Relaxed structures from a DFT study of Si at the Σ7 (321)[-111] symmetric tilt grain boundary in fcc Cu

They can include metastable forms and reference structures, such as a clean host or a free molecule. Learned potentials proposed many of the starting structures, and made any amorphous part.

A periodic cell (Cu199Si), relaxed in r2SCAN with the first 32 atoms held:
200
Lattice="8.2576 -3.8621 0 8.2576 7.7243 0 0 0 24.3917" pbc="T T T"
Cu 5.228 -0.902 0.662
Cu 3.164 2.96 0.662
Cu 9.357 2.96 0.662
Cu 7.293 6.822 0.662
Cu 3.298 0.558 1.048
Cu 9.491 0.558 1.048
Cu 7.427 4.42 1.048
Cu 13.62 4.42 1.048
Cu 9.492 -2.159 1.667
Cu 7.427 1.703 1.667
Cu 13.621 1.704 1.667
Cu 11.556 5.566 1.667
Cu 7.43 -0.774 1.836
Cu 5.365 3.088 1.836
Cu 11.559 3.088 1.836
Cu 9.494 6.95 1.836
Cu 4.968 -0.919 22.712
Cu 11.162 -0.919 22.712
Cu 9.097 2.943 22.712
Cu 15.29 2.943 22.712
Cu 6.919 -2.384 23.582
Cu 4.854 1.478 23.582
Cu 11.048 1.478 23.582
Cu 8.983 5.34 23.582
Cu 0.879 0.191 23.867
Cu 7.073 0.191 23.867
Cu 5.008 4.053 23.867
Cu 11.202 4.053 23.867
Cu 2.865 -1.233 23.986
Cu 9.059 -1.233 23.986
Cu 6.994 2.629 23.986
Cu 13.188 2.629 23.986
Cu 7.43 -3.18 2.5
Cu 5.364 0.683 2.497
Cu 11.558 0.683 2.498
Cu 9.495 4.544 2.5
Cu 5.383 -1.781 3.008
Cu 3.318 2.082 3.007
Cu 9.513 2.08 3.007
Cu 7.449 5.943 3.007
Cu 3.283 -0.413 3.415
Cu 9.477 -0.415 3.415
Cu 7.414 3.448 3.415
Cu 13.607 3.447 3.416
Cu 1.233 0.917 3.95
Cu 7.426 0.917 3.947
Cu 5.362 4.778 3.948
Cu 11.556 4.778 3.947
Cu 7.435 -1.534 4.379
Cu 5.37 2.328 4.378
Cu 11.563 2.327 4.381
Cu 9.501 6.191 4.382
Cu 5.353 -0.144 4.889
Cu 11.545 -0.145 4.888
Cu 9.483 3.715 4.891
Cu 15.677 3.715 4.891
Cu 3.295 1.227 5.37
Cu 9.487 1.226 5.37
Cu 7.425 5.09 5.369
Cu 13.619 5.09 5.369
Cu 3.293 -1.258 5.814
Cu 9.483 -1.259 5.816
Cu 7.419 2.603 5.813
Cu 13.613 2.603 5.814
Cu 1.231 0.109 6.32
Cu 7.422 0.107 6.314
Cu 5.357 3.968 6.314
Cu 11.552 3.97 6.312
Cu 7.417 -2.362 6.801
Cu 5.35 1.501 6.803
Cu 11.541 1.501 6.8
Cu 9.481 5.362 6.802
Cu 5.357 -0.964 7.265
Cu 3.287 2.893 7.261
Cu 9.482 2.892 7.272
Cu 7.42 6.759 7.267
Cu 7.42 4.252 7.749
Cu 3.294 0.388 7.757
Cu 9.483 0.385 7.761
Cu 13.615 4.254 7.754
Cu 9.472 -2.096 8.197
Cu 7.41 1.761 8.186
Cu 13.607 1.764 8.185
Cu 11.543 5.627 8.185
Cu 7.42 -0.729 8.714
Cu 5.352 3.132 8.712
Cu 11.55 3.135 8.705
Cu 9.487 6.992 8.712
Cu 11.533 0.69 9.231
Cu 7.39 -3.164 9.253
Cu 5.33 0.702 9.26
Cu 9.455 4.56 9.252
Cu 5.364 -1.765 9.601
Cu 3.293 2.09 9.594
Cu 9.496 2.085 9.616
Cu 7.43 5.956 9.601
Cu 3.278 -0.508 10.14
Cu 7.393 3.373 10.114
Cu 13.596 3.355 10.132
Cu 9.464 -0.505 10.173
Cu 1.208 0.903 10.519
Cu 7.411 0.923 10.526
Cu 5.336 4.779 10.519
Cu 11.529 4.773 10.514
Cu 7.493 -1.508 11.389
Cu 5.45 2.392 11.408
Cu 11.643 2.377 11.404
Cu 9.584 6.224 11.402
Cu 5.299 -0.188 11.681
Cu 11.475 -0.177 11.685
Cu 9.427 3.631 11.688
Cu 15.619 3.664 11.678
Cu 3.306 1.242 11.784
Si 9.517 1.242 11.772
Cu 7.447 5.085 11.789
Cu 13.614 5.087 11.788
Cu 0.963 0.9 12.861
Cu 7.157 0.91 12.865
Cu 5.099 4.758 12.862
Cu 11.285 4.768 12.862
Cu 2.906 -0.553 13.243
Cu 9.122 -0.542 13.188
Cu 13.224 3.299 13.247
Cu 7.024 3.317 13.273
Cu 9.108 2.146 13.83
Cu 4.969 -1.7 13.865
Cu 2.907 2.147 13.873
Cu 7.036 6.023 13.864
Cu 7.027 -3.087 14.031
Cu 4.97 0.774 14.04
Cu 9.092 4.636 14.043
Cu 11.175 0.764 14.069
Cu 7.036 -0.683 14.694
Cu 4.964 3.178 14.707
Cu 11.162 3.187 14.707
Cu 9.096 7.045 14.7
Cu 9.072 -2.069 15.191
Cu 7.011 1.781 15.213
Cu 13.207 1.783 15.21
Cu 11.139 5.648 15.207
Cu 2.915 0.414 15.619
Cu 9.106 0.416 15.608
Cu 7.043 4.28 15.623
Cu 13.239 4.281 15.614
Cu 4.967 -0.914 16.146
Cu 11.155 -0.917 16.15
Cu 9.093 2.942 16.129
Cu 15.288 2.949 16.144
Cu 7.022 -2.327 16.576
Cu 4.953 1.534 16.584
Cu 11.146 1.535 16.579
Cu 9.085 5.397 16.579
Cu 7.035 0.144 17.09
Cu 0.842 0.151 17.083
Cu 4.969 4.007 17.093
Cu 11.164 4.011 17.089
Cu 2.899 -1.225 17.569
Cu 9.092 -1.226 17.565
Cu 7.027 2.635 17.569
Cu 13.221 2.639 17.568
Cu 2.9 1.259 18.014
Cu 9.094 1.259 18.009
Cu 7.03 5.123 18.012
Cu 13.225 5.123 18.011
Cu 4.961 -0.107 18.515
Cu 11.154 -0.107 18.516
Cu 9.091 3.753 18.507
Cu 15.285 3.756 18.512
Cu 7.033 -1.502 19
Cu 4.968 2.36 19.002
Cu 11.162 2.361 18.997
Cu 9.098 6.224 18.997
Cu 9.092 -2.896 19.462
Cu 7.027 0.966 19.463
Cu 13.221 0.967 19.462
Cu 11.157 4.828 19.462
Cu 2.896 -0.388 19.953
Cu 9.089 -0.389 19.952
Cu 7.026 3.475 19.951
Cu 13.219 3.476 19.952
Cu 4.968 -1.763 20.383
Cu 2.904 2.099 20.384
Cu 9.097 2.099 20.381
Cu 7.033 5.962 20.382
Cu 7.022 -3.134 20.912
Cu 4.957 0.728 20.914
Cu 11.151 0.728 20.913
Cu 9.086 4.589 20.908
Cu 7.048 -0.699 21.447
Cu 4.984 3.164 21.447
Cu 11.177 3.163 21.445
Cu 9.112 7.025 21.446
Cu 9.077 -2.093 21.795
Cu 7.014 1.77 21.794
Cu 13.207 1.77 21.794
Cu 11.142 5.632 21.794
Cu 2.9 0.501 22.33
Cu 9.093 0.501 22.329
Cu 7.029 4.363 22.328
Cu 13.223 4.363 22.329

A periodic cell (Cu199Si), relaxed in r2SCAN with the first 32 atoms held:
200
Lattice="8.2576 -3.8621 0 8.2576 7.7243 0 0 0 24.3917" pbc="T T T"
Cu 5.228 -0.902 0.662
Cu 3.164 2.96 0.662
Cu 9.357 2.96 0.662
Cu 7.293 6.822 0.662
Cu 3.298 0.558 1.048
Cu 9.491 0.558 1.048
Cu 7.427 4.42 1.048
Cu 13.62 4.42 1.048
Cu 9.492 -2.159 1.667
Cu 7.427 1.703 1.667
Cu 13.621 1.704 1.667
Cu 11.556 5.566 1.667
Cu 7.43 -0.774 1.836
Cu 5.365 3.088 1.836
Cu 11.559 3.088 1.836
Cu 9.494 6.95 1.836
Cu 4.968 -0.919 22.712
Cu 11.162 -0.919 22.712
Cu 9.097 2.943 22.712
Cu 15.29 2.943 22.712
Cu 6.919 -2.384 23.582
Cu 4.854 1.478 23.582
Cu 11.048 1.478 23.582
Cu 8.983 5.34 23.582
Cu 0.879 0.191 23.867
Cu 7.073 0.191 23.867
Cu 5.008 4.053 23.867
Cu 11.202 4.053 23.867
Cu 2.865 -1.233 23.986
Cu 9.059 -1.233 23.986
Cu 6.994 2.629 23.986
Cu 13.188 2.629 23.986
Cu 7.432 -3.18 2.5
Cu 5.368 0.681 2.498
Cu 11.561 0.681 2.498
Cu 9.497 4.544 2.497
Cu 5.388 -1.782 3.007
Cu 3.324 2.08 3.007
Cu 9.517 2.079 3.007
Cu 7.452 5.942 3.007
Cu 3.29 -0.415 3.416
Cu 9.483 -0.416 3.415
Cu 7.419 3.445 3.416
Cu 13.613 3.447 3.417
Cu 1.24 0.916 3.948
Cu 7.434 0.915 3.948
Cu 5.37 4.777 3.947
Cu 11.563 4.778 3.948
Cu 7.444 -1.534 4.38
Cu 5.38 2.326 4.378
Cu 11.572 2.326 4.379
Cu 9.508 6.19 4.378
Cu 5.365 -0.146 4.89
Cu 11.557 -0.147 4.888
Cu 9.492 3.715 4.886
Cu 15.686 3.716 4.891
Cu 3.307 1.225 5.37
Cu 9.5 1.224 5.368
Cu 7.436 5.087 5.367
Cu 13.63 5.089 5.369
Cu 3.305 -1.26 5.813
Cu 9.497 -1.26 5.813
Cu 7.432 2.599 5.817
Cu 13.625 2.6 5.814
Cu 1.245 0.106 6.316
Cu 7.437 0.106 6.319
Cu 5.37 3.965 6.313
Cu 11.565 3.967 6.313
Cu 7.432 -2.36 6.803
Cu 5.367 1.499 6.803
Cu 11.558 1.498 6.801
Cu 9.496 5.361 6.797
Cu 5.374 -0.968 7.266
Cu 3.307 2.893 7.266
Cu 9.498 2.892 7.259
Cu 7.437 6.755 7.263
Cu 7.436 4.248 7.747
Cu 3.312 0.386 7.756
Cu 9.503 0.385 7.752
Cu 13.632 4.249 7.751
Cu 9.498 -2.101 8.186
Cu 7.43 1.754 8.202
Cu 13.624 1.758 8.184
Cu 11.563 5.625 8.184
Cu 7.444 -0.725 8.725
Cu 5.376 3.131 8.713
Cu 11.569 3.133 8.708
Cu 9.511 6.992 8.713
Cu 7.416 -3.171 9.239
Cu 11.544 0.697 9.248
Cu 9.478 4.557 9.234
Cu 5.356 0.693 9.251
Cu 5.389 -1.773 9.603
Cu 3.327 2.086 9.602
Cu 9.513 2.087 9.593
Cu 7.45 5.95 9.597
Cu 3.312 -0.503 10.141
Cu 9.504 -0.505 10.129
Cu 7.432 3.369 10.118
Cu 13.622 3.356 10.122
Cu 1.236 0.91 10.514
Cu 5.363 4.776 10.519
Cu 11.549 4.78 10.509
Cu 7.427 0.915 10.571
Cu 7.529 -1.527 11.328
Cu 5.472 2.378 11.375
Cu 11.673 2.388 11.384
Cu 9.592 6.241 11.37
Cu 9.452 3.677 11.649
Cu 5.347 -0.192 11.694
Cu 11.524 -0.199 11.671
Cu 15.629 3.663 11.669
Cu 3.325 1.229 11.799
Cu 9.553 1.235 11.793
Cu 7.457 5.092 11.794
Cu 13.632 5.082 11.793
Cu 9.206 -2.958 12.855
Si 7.142 0.934 12.885
Cu 13.35 0.912 12.861
Cu 11.273 4.76 12.854
Cu 2.873 -0.564 13.238
Cu 9.023 -0.55 13.219
Cu 7.001 3.288 13.23
Cu 13.205 3.308 13.257
Cu 4.926 -1.715 13.868
Cu 2.857 2.182 13.854
Cu 9.067 2.169 13.859
Cu 7.013 6.023 13.863
Cu 7.006 -3.089 14.031
Cu 4.934 0.791 14.014
Cu 11.133 0.789 14.017
Cu 9.072 4.645 14.022
Cu 6.984 -0.667 14.662
Cu 4.92 3.201 14.707
Cu 11.13 3.185 14.698
Cu 9.07 7.048 14.698
Cu 9.041 -2.072 15.197
Cu 6.976 1.788 15.202
Cu 13.182 1.79 15.209
Cu 11.108 5.647 15.207
Cu 2.894 0.425 15.601
Cu 9.095 0.413 15.616
Cu 7.022 4.282 15.608
Cu 13.214 4.283 15.618
Cu 4.941 -0.908 16.145
Cu 11.134 -0.916 16.146
Cu 9.072 2.952 16.145
Cu 15.267 2.952 16.145
Cu 6.996 -2.316 16.566
Cu 4.932 1.538 16.579
Cu 11.129 1.537 16.574
Cu 9.062 5.402 16.578
Cu 7.015 0.149 17.082
Cu 0.824 0.153 17.082
Cu 4.951 4.012 17.09
Cu 11.144 4.012 17.088
Cu 2.881 -1.219 17.564
Cu 9.071 -1.225 17.565
Cu 7.009 2.639 17.561
Cu 13.204 2.642 17.567
Cu 2.884 1.261 18.01
Cu 9.076 1.262 18.008
Cu 7.014 5.125 18.009
Cu 13.208 5.127 18.011
Cu 4.946 -0.103 18.515
Cu 11.139 -0.105 18.512
Cu 9.075 3.759 18.513
Cu 15.27 3.762 18.508
Cu 7.019 -1.498 18.996
Cu 4.953 2.363 19
Cu 11.146 2.363 18.997
Cu 9.084 6.227 18.997
Cu 9.079 -2.895 19.46
Cu 7.015 0.969 19.462
Cu 13.209 0.97 19.46
Cu 11.144 4.832 19.46
Cu 9.079 -0.387 19.95
Cu 7.014 3.475 19.948
Cu 13.208 3.478 19.949
Cu 2.884 -0.386 19.952
Cu 4.959 -1.761 20.384
Cu 2.893 2.1 20.383
Cu 9.087 2.1 20.382
Cu 7.024 5.964 20.38
Cu 7.014 -3.133 20.91
Cu 4.949 0.73 20.913
Cu 11.143 0.729 20.911
Cu 9.079 4.592 20.911
Cu 7.043 -0.698 21.444
Cu 4.978 3.166 21.444
Cu 11.172 3.165 21.443
Cu 9.107 7.027 21.446
Cu 9.072 -2.092 21.794
Cu 7.008 1.771 21.795
Cu 13.202 1.772 21.793
Cu 11.136 5.633 21.794
Cu 2.896 0.501 22.331
Cu 9.091 0.501 22.328
Cu 7.025 4.363 22.326
Cu 13.219 4.364 22.329

A periodic cell (Cu199Si), relaxed in r2SCAN with the first 32 atoms held:
200
Lattice="8.2576 -3.8621 0 8.2576 7.7243 0 0 0 24.3917" pbc="T T T"
Cu 5.228 -0.902 0.662
Cu 3.164 2.96 0.662
Cu 9.357 2.96 0.662
Cu 7.293 6.822 0.662
Cu 3.298 0.558 1.048
Cu 9.491 0.558 1.048
Cu 7.427 4.42 1.048
Cu 13.62 4.42 1.048
Cu 9.492 -2.159 1.667
Cu 7.427 1.703 1.667
Cu 13.621 1.704 1.667
Cu 11.556 5.566 1.667
Cu 7.43 -0.774 1.836
Cu 5.365 3.088 1.836
Cu 11.559 3.088 1.836
Cu 9.494 6.95 1.836
Cu 4.968 -0.919 22.712
Cu 11.162 -0.919 22.712
Cu 9.097 2.943 22.712
Cu 15.29 2.943 22.712
Cu 6.919 -2.384 23.582
Cu 4.854 1.478 23.582
Cu 11.048 1.478 23.582
Cu 8.983 5.34 23.582
Cu 0.879 0.191 23.867
Cu 7.073 0.191 23.867
Cu 5.008 4.053 23.867
Cu 11.202 4.053 23.867
Cu 2.865 -1.233 23.986
Cu 9.059 -1.233 23.986
Cu 6.994 2.629 23.986
Cu 13.188 2.629 23.986
Cu 7.431 -3.18 2.498
Cu 5.367 0.682 2.499
Cu 11.56 0.682 2.498
Cu 9.495 4.544 2.5
Cu 5.385 -1.781 3.008
Cu 3.322 2.081 3.008
Cu 9.515 2.08 3.007
Cu 7.45 5.943 3.007
Cu 3.287 -0.415 3.416
Cu 9.481 -0.415 3.416
Cu 7.416 3.447 3.416
Cu 13.609 3.447 3.415
Cu 1.237 0.917 3.949
Cu 7.431 0.917 3.949
Cu 5.365 4.777 3.946
Cu 11.559 4.777 3.947
Cu 7.44 -1.533 4.38
Cu 5.375 2.328 4.379
Cu 11.567 2.327 4.379
Cu 9.504 6.19 4.381
Cu 5.359 -0.144 4.89
Cu 11.551 -0.145 4.889
Cu 9.487 3.715 4.89
Cu 15.681 3.717 4.888
Cu 3.301 1.227 5.369
Cu 9.494 1.227 5.372
Cu 7.43 5.089 5.367
Cu 13.623 5.089 5.368
Cu 3.297 -1.26 5.812
Cu 9.491 -1.258 5.816
Cu 7.426 2.602 5.816
Cu 13.619 2.602 5.81
Cu 1.236 0.108 6.319
Cu 7.431 0.108 6.319
Cu 5.364 3.968 6.313
Cu 11.556 3.968 6.314
Cu 7.424 -2.359 6.8
Cu 5.359 1.501 6.803
Cu 11.549 1.501 6.801
Cu 9.485 5.361 6.803
Cu 5.363 -0.965 7.264
Cu 3.298 2.896 7.263
Cu 9.49 2.893 7.271
Cu 7.426 6.758 7.26
Cu 13.62 4.251 7.748
Cu 3.301 0.388 7.754
Cu 9.493 0.389 7.763
Cu 7.427 4.25 7.752
Cu 9.486 -2.093 8.192
Cu 7.423 1.763 8.192
Cu 13.613 1.763 8.182
Cu 11.549 5.625 8.184
Cu 7.433 -0.727 8.717
Cu 5.365 3.133 8.712
Cu 11.557 3.133 8.711
Cu 9.496 6.997 8.715
Cu 7.404 -3.163 9.239
Cu 11.534 0.695 9.243
Cu 5.341 0.699 9.252
Cu 9.464 4.558 9.251
Cu 5.372 -1.77 9.595
Cu 3.307 2.09 9.597
Cu 9.508 2.085 9.62
Cu 7.438 5.956 9.589
Cu 3.292 -0.501 10.131
Cu 7.419 3.363 10.128
Cu 13.616 3.365 10.121
Cu 9.484 -0.487 10.16
Cu 1.218 0.922 10.515
Cu 7.42 0.919 10.524
Cu 5.355 4.779 10.513
Cu 11.539 4.78 10.511
Cu 7.509 -1.486 11.356
Cu 5.461 2.377 11.378
Cu 11.67 2.378 11.351
Cu 9.591 6.251 11.396
Cu 5.316 -0.189 11.678
Cu 11.513 -0.199 11.653
Cu 9.444 3.685 11.675
Cu 15.619 3.675 11.659
Cu 3.317 1.227 11.791
Cu 7.444 5.106 11.783
Cu 13.633 5.094 11.787
Cu 9.526 1.256 11.851
Cu 0.961 0.853 12.855
Cu 7.169 0.9 12.87
Cu 13.341 0.902 12.857
Cu 11.296 4.793 12.853
Cu 9.065 -0.631 13.184
Cu 7.021 3.31 13.239
Cu 13.21 3.304 13.238
Cu 2.904 -0.55 13.263
Cu 4.964 -1.699 13.865
Cu 2.884 2.162 13.862
Si 9.047 2.192 13.873
Cu 7.02 6.026 13.86
Cu 7.02 -3.09 14.029
Cu 4.956 0.783 14.03
Cu 11.1 0.792 13.991
Cu 9.082 4.631 14.03
Cu 7.013 -0.694 14.703
Cu 4.934 3.192 14.695
Cu 11.124 3.176 14.679
Cu 9.084 7.031 14.71
Cu 9.062 -2.084 15.2
Cu 6.998 1.792 15.2
Cu 13.179 1.783 15.196
Cu 11.13 5.641 15.211
Cu 2.905 0.416 15.617
Cu 9.101 0.421 15.572
Cu 7.016 4.296 15.624
Cu 13.22 4.271 15.605
Cu 4.954 -0.914 16.147
Cu 11.143 -0.917 16.144
Cu 9.085 2.94 16.133
Cu 15.277 2.949 16.144
Cu 7.008 -2.332 16.577
Cu 4.949 1.537 16.574
Cu 11.151 1.527 16.586
Cu 9.075 5.393 16.587
Cu 0.835 0.147 17.09
Cu 7.03 0.149 17.083
Cu 4.963 4.005 17.088
Cu 11.158 4.006 17.089
Cu 2.892 -1.223 17.571
Cu 9.084 -1.221 17.555
Cu 7.021 2.637 17.57
Cu 13.216 2.636 17.564
Cu 2.897 1.26 18.012
Cu 9.088 1.256 18.006
Cu 7.024 5.123 18.017
Cu 13.217 5.121 18.009
Cu 4.958 -0.105 18.513
Cu 11.149 -0.11 18.514
Cu 9.085 3.751 18.508
Cu 15.279 3.755 18.513
Cu 7.029 -1.5 18.995
Cu 4.964 2.36 19.001
Cu 11.155 2.36 18.998
Cu 9.093 6.224 19.002
Cu 9.089 -2.892 19.459
Cu 7.023 0.965 19.464
Cu 13.215 0.965 19.462
Cu 11.152 4.829 19.463
Cu 9.085 -0.389 19.948
Cu 13.213 3.474 19.949
Cu 2.893 -0.388 19.953
Cu 7.021 3.473 19.953
Cu 4.965 -1.764 20.381
Cu 2.9 2.098 20.384
Cu 9.093 2.097 20.383
Cu 7.029 5.96 20.384
Cu 7.019 -3.134 20.908
Cu 4.953 0.727 20.912
Cu 11.148 0.727 20.912
Cu 9.083 4.588 20.909
Cu 7.046 -0.7 21.445
Cu 4.982 3.162 21.447
Cu 11.175 3.163 21.444
Cu 9.111 7.026 21.445
Cu 9.075 -2.093 21.794
Cu 7.011 1.768 21.796
Cu 13.205 1.769 21.794
Cu 11.14 5.632 21.795
Cu 2.899 0.502 22.331
Cu 9.092 0.5 22.329
Cu 7.028 4.363 22.33
Cu 13.222 4.363 22.327

A periodic cell (Cu199Si), relaxed in r2SCAN with the first 32 atoms held:
200
Lattice="8.2576 -3.8621 0 8.2576 7.7243 0 0 0 24.3917" pbc="T T T"
Cu 5.228 -0.902 0.662
Cu 3.164 2.96 0.662
Cu 9.357 2.96 0.662
Cu 7.293 6.822 0.662
Cu 3.298 0.558 1.048
Cu 9.491 0.558 1.048
Cu 7.427 4.42 1.048
Cu 13.62 4.42 1.048
Cu 9.492 -2.159 1.667
Cu 7.427 1.703 1.667
Cu 13.621 1.704 1.667
Cu 11.556 5.566 1.667
Cu 7.43 -0.774 1.836
Cu 5.365 3.088 1.836
Cu 11.559 3.088 1.836
Cu 9.494 6.95 1.836
Cu 4.968 -0.919 22.712
Cu 11.162 -0.919 22.712
Cu 9.097 2.943 22.712
Cu 15.29 2.943 22.712
Cu 6.919 -2.384 23.582
Cu 4.854 1.478 23.582
Cu 11.048 1.478 23.582
Cu 8.983 5.34 23.582
Cu 0.879 0.191 23.867
Cu 7.073 0.191 23.867
Cu 5.008 4.053 23.867
Cu 11.202 4.053 23.867
Cu 2.865 -1.233 23.986
Cu 9.059 -1.233 23.986
Cu 6.994 2.629 23.986
Cu 13.188 2.629 23.986
Cu 7.429 -3.18 2.499
Cu 5.365 0.682 2.498
Cu 11.558 0.682 2.497
Cu 9.493 4.544 2.498
Cu 5.383 -1.781 3.007
Cu 3.318 2.08 3.007
Cu 9.512 2.08 3.006
Cu 7.448 5.943 3.009
Cu 3.283 -0.415 3.416
Cu 9.476 -0.415 3.415
Cu 7.413 3.446 3.419
Cu 13.606 3.447 3.417
Cu 1.231 0.915 3.948
Cu 7.425 0.917 3.948
Cu 5.362 4.778 3.947
Cu 11.555 4.778 3.947
Cu 7.433 -1.533 4.38
Cu 5.369 2.328 4.38
Cu 11.563 2.327 4.378
Cu 9.499 6.19 4.381
Cu 5.353 -0.145 4.889
Cu 11.545 -0.146 4.888
Cu 9.481 3.715 4.887
Cu 15.676 3.718 4.893
Cu 3.294 1.225 5.369
Cu 9.486 1.227 5.366
Cu 7.424 5.088 5.37
Cu 13.617 5.091 5.369
Cu 3.292 -1.259 5.814
Cu 9.481 -1.262 5.81
Cu 7.417 2.599 5.825
Cu 13.613 2.604 5.812
Cu 1.23 0.107 6.317
Cu 7.422 0.105 6.32
Cu 5.357 3.97 6.313
Cu 11.55 3.969 6.312
Cu 7.412 -2.357 6.809
Cu 5.348 1.5 6.804
Cu 11.545 1.503 6.801
Cu 9.477 5.362 6.799
Cu 5.352 -0.965 7.268
Cu 3.288 2.892 7.26
Cu 9.481 2.895 7.263
Cu 7.419 6.755 7.263
Cu 9.495 0.383 7.739
Cu 13.611 4.249 7.749
Cu 3.294 0.388 7.76
Cu 7.421 4.245 7.761
Cu 9.468 -2.101 8.186
Cu 7.404 1.752 8.207
Cu 13.605 1.766 8.185
Cu 11.531 5.621 8.184
Cu 7.407 -0.727 8.745
Cu 5.343 3.149 8.703
Cu 11.547 3.135 8.714
Cu 9.481 6.991 8.713
Cu 7.384 -3.171 9.249
Cu 5.336 0.706 9.28
Cu 11.52 0.702 9.251
Cu 9.451 4.559 9.256
Cu 5.338 -1.789 9.593
Cu 3.292 2.095 9.593
Cu 9.496 2.094 9.596
Cu 7.424 5.947 9.596
Cu 3.272 -0.504 10.133
Cu 9.47 -0.505 10.132
Cu 13.598 3.352 10.136
Cu 7.41 3.327 10.161
Cu 1.2 0.914 10.513
Si 7.416 0.904 10.51
Cu 5.345 4.772 10.517
Cu 11.525 4.774 10.522
Cu 7.519 -1.466 11.407
Cu 5.468 2.371 11.422
Cu 11.646 2.377 11.406
Cu 9.587 6.25 11.408
Cu 5.281 -0.205 11.688
Cu 11.502 -0.187 11.669
Cu 9.445 3.685 11.691
Cu 15.63 3.68 11.672
Cu 3.302 1.24 11.78
Cu 9.486 1.233 11.784
Cu 7.444 5.102 11.786
Cu 13.633 5.083 11.789
Cu 7.163 0.91 12.822
Cu 0.97 0.907 12.86
Cu 5.105 4.753 12.859
Cu 11.298 4.767 12.869
Cu 2.91 -0.551 13.245
Cu 13.226 3.291 13.243
Cu 9.112 -0.552 13.269
Cu 7.048 3.32 13.263
Cu 4.976 -1.695 13.861
Cu 2.914 2.161 13.864
Cu 9.109 2.164 13.875
Cu 7.038 6.025 13.866
Cu 7.031 -3.081 14.027
Cu 4.969 0.779 14.039
Cu 11.163 0.781 14.029
Cu 9.1 4.642 14.046
Cu 7.032 -0.671 14.688
Cu 4.971 3.182 14.701
Cu 11.164 3.186 14.705
Cu 9.098 7.048 14.699
Cu 9.076 -2.08 15.21
Cu 7.013 1.781 15.198
Cu 13.205 1.781 15.206
Cu 11.144 5.651 15.208
Cu 2.917 0.419 15.616
Cu 9.109 0.419 15.62
Cu 7.046 4.282 15.62
Cu 13.242 4.282 15.608
Cu 4.968 -0.912 16.145
Cu 11.16 -0.913 16.145
Cu 15.289 2.952 16.145
Cu 9.095 2.951 16.153
Cu 7.021 -2.324 16.573
Cu 4.958 1.536 16.58
Cu 11.149 1.537 16.577
Cu 9.088 5.401 16.58
Cu 0.843 0.147 17.09
Cu 7.036 0.147 17.087
Cu 4.972 4.008 17.089
Cu 11.167 4.011 17.088
Cu 2.901 -1.223 17.569
Cu 9.094 -1.225 17.568
Cu 7.029 2.636 17.565
Cu 13.223 2.639 17.564
Cu 2.903 1.261 18.012
Cu 9.097 1.26 18.012
Cu 7.033 5.124 18.012
Cu 13.227 5.124 18.009
Cu 4.963 -0.105 18.514
Cu 11.157 -0.105 18.513
Cu 9.092 3.759 18.516
Cu 15.285 3.758 18.512
Cu 7.035 -1.5 18.999
Cu 4.97 2.362 19.001
Cu 11.163 2.363 18.998
Cu 9.099 6.225 19.002
Cu 9.094 -2.895 19.463
Cu 7.029 0.967 19.461
Cu 13.223 0.969 19.46
Cu 11.159 4.83 19.462
Cu 2.898 -0.387 19.954
Cu 9.091 -0.387 19.952
Cu 7.026 3.475 19.951
Cu 13.22 3.476 19.95
Cu 4.97 -1.763 20.383
Cu 2.906 2.1 20.383
Cu 9.098 2.1 20.383
Cu 7.034 5.962 20.383
Cu 7.024 -3.134 20.912
Cu 4.959 0.728 20.912
Cu 11.152 0.728 20.911
Cu 9.088 4.591 20.913
Cu 7.049 -0.699 21.446
Cu 4.984 3.164 21.446
Cu 11.178 3.163 21.446
Cu 9.114 7.025 21.449
Cu 9.079 -2.092 21.794
Cu 7.013 1.77 21.794
Cu 13.207 1.771 21.793
Cu 11.144 5.632 21.794
Cu 2.901 0.501 22.329
Cu 9.094 0.501 22.329
Cu 7.029 4.363 22.328
Cu 13.224 4.362 22.329
